Calculations on SnTaY (P4/nmm) with r2SCAN meta-GGA yield a Bader volume averaged over Y sites of 17.6 Å^3, a Bader volume averaged over Ta sites of 20.6 Å^3 and a Bader volume averaged over Sn sites of 33.2 Å^3.

With r2SCAN meta-GGA, we obtain for Mo2ErKO8 (Pbcn) a Bader volume averaged over K sites of 20.6 Å^3, a Bader volume averaged over Er sites of 12.2 Å^3, a Bader volume averaged over Mo sites of 9.9 Å^3 and a Bader volume averaged over O sites of 15.6 Å^3.

With r2SCAN meta-GGA, we obtain for Li2LaGdF8 (I-4) a Bader volume averaged over Li sites of 3.1 Å^3, a Bader volume averaged over La sites of 17.4 Å^3, a Bader volume averaged over Gd sites of 13.6 Å^3 and a Bader volume averaged over F sites of 14.9 Å^3.

Calculations on Cr2CoB2 (P4/mbm) with r2SCAN meta-GGA yield a Bader volume averaged over Cr sites of 8.6 Å^3, a Bader volume averaged over Co sites of 10.4 Å^3 and a Bader volume averaged over B sites of 8.6 Å^3.

With r2SCAN meta-GGA, we obtain for AlZnRuNi (F-43m) a Bader volume averaged over Ni sites of 13.6 Å^3, a Bader volume averaged over Ru sites of 20.1 Å^3, a Bader volume averaged over Zn sites of 10.7 Å^3 and a Bader volume averaged over Al sites of 5.7 Å^3.

With r2SCAN meta-GGA, we obtain for IrNi14Cr (Amm2) a Bader volume averaged over Cr sites of 9.3 Å^3, a Bader volume averaged over Ni sites of 10.7 Å^3 and a Bader volume averaged over Ir sites of 16.2 Å^3.

With r2SCAN+rVV10, we obtain for C8H16Cl5NbO2 (P-1) a Bader volume averaged over Nb sites of 10.5 Å^3, a Bader volume averaged over H sites of 6.3 Å^3, a Bader volume averaged over C sites of 9.7 Å^3, a Bader volume averaged over O sites of 12.9 Å^3 and a Bader volume averaged over Cl sites of 31.5 Å^3.

Calculations on GaBaN (Cm) with r2SCAN meta-GGA yield a Bader volume averaged over Ba sites of 28.3 Å^3, a Bader volume averaged over Ga sites of 27.1 Å^3 and a Bader volume averaged over N sites of 16.6 Å^3.